K2W2O7 [P21/c], neutral W vacancy by r²SCAN => change of the net moment by a vacancy 2 μB